Simulation summary

atomic nitrogen incorporated interstitially just below the Al-terminated (100) facet of NiAl, weakest-bound N at 4.5 atoms/nm² (3/cell), most stable site at 2.15–4.3 Å depth, others still adsorbed | rev-vdW-DF2 | perpendicular height of nitrogen measured from the outermost atoms of the clean surface: -4.12 Å | shortest N–Ni distance: 1.90 Å | shortest N–Al distance: 1.93 Å | distance from N to its nearest N neighbor in the adlayer: 5.66 Å | q_Bader(N): -2.17 e
interstitial N in the subsurface of Si/Ti-terminated Ti5Si3(0001), 2.1 nitrogen atoms per nm², in the most stable of the sites lying 2.15 to 4.3 Å under the surface | rev-vdW-DF2 | perpendicular height of nitrogen measured from the outermost atoms of the clean surface: -3.86 Å | shortest N–Ti distance: 2.13 Å | q_Bader(N): -1.71 e
transition state of N penetration into the stepped Mo(321) surface, 10.8 nitrogen atoms per square nanometre adsorbed (6 per cell), the most weakly bound one between its most stable site up to 2.15 Å deep and its most stable site 2.15 to 4.3 Å deep, the others staying on the surface | rev-vdW-DF2 (remark: a whole plane shifted sideways, so it may depend on the slab's size) | perpendicular height of nitrogen measured from the outermost atoms of the clean surface: -3.19 Å | shortest N–Mo distance: 1.93 Å | distance from N to its nearest N neighbor in the adlayer: 4.05 Å | q_Bader(N): -1.34 e
subsurface interstitial N under the Al-terminated Al3Ta(110) surface, 1.4 N atoms/nm², most stable site 2.15 to 5 Å deep | rev-vdW-DF2 | perpendicular height of nitrogen measured from the outermost atoms of the clean surface: -3.91 Å | shortest N–Al distance: 1.98 Å | shortest N–Ta distance: 2.09 Å | q_Bader(N): -2.52 e
the transition state for diffusion of N into the Si/Ti-terminated TiSi(210) surface, axes b < c < a, the most weakly bound atom of an adsorbed layer of 5.1 N atoms/nm² (5 per cell), with the others left on the surface, between its most stable site up to 2.15 Å deep and that 2.15 to 4.3 Å deep | rev-vdW-DF2 | perpendicular height of nitrogen measured from the outermost atoms of the clean surface: -3.19 Å | shortest N–Si distance: 1.72 Å | shortest N–Ti distance: 1.87 Å | distance from N to its nearest N neighbor in the adlayer: 4.01 Å | q_Bader(N): -1.79 e
N(ads) on the Si-terminated (10-12) face of NbSi2, weakest-bound of 5 N_ads per cell (4.9 nm⁻²), lowest-energy site, the rest coadsorbed | rev-vdW-DF2 | perpendicular height of nitrogen measured from the outermost atoms of the clean surface: 0.19 Å | shortest N–Si distance: 1.73 Å | shortest N–Nb distance: 2.26 Å | distance from N to its nearest N neighbor in the adlayer: 2.56 Å | q_Bader(N): -2.08 e
the transition state for diffusion of N into the Si-terminated NiSi2(111) surface, the most weakly bound atom of an adsorbed layer of 5.9 N atoms/nm² (3 per cell), with the others left on the surface, between its most stable site on the surface and that up to 2.58 Å deep | rev-vdW-DF2 (remark: the layer reconstructs the surface, and other reconstructions may be lower; a whole plane shifted sideways, so it may depend on the slab's size; the saddle leads to a state with a displaced host atom) | perpendicular height of nitrogen measured from the outermost atoms of the clean surface: -0.26 Å | shortest N–Si distance: 1.78 Å | shortest N–Ni distance: 1.93 Å | distance from N to its nearest N neighbor in the adlayer: 2.96 Å | q_Bader(N): -1.91 e